interstitial F in amorphous Ga2O3, Fermi level at the conduction band minimum, against ½F2
functional: HSE06
remark: a learned potential made the glass; not checked against measurements
standard deviation of the formation energy over sites, charge state -1: 0.28 eV